{"formula": "Y6BiAs2S3", "sg": "P-1", "case": "neutral S vacancy (site 1 of 2), 36-atom cell", "xc": "optB88-vdW", "density of states within about 0.4 eV of the Fermi level [states/eV per atom]": 0.356}
{"formula": "LiYCu2P2", "sg": "P-3m1", "case": "(10-10) surface, 6.8 Å film", "xc": "r2SCAN meta-GGA", "work function [eV]": 4.44}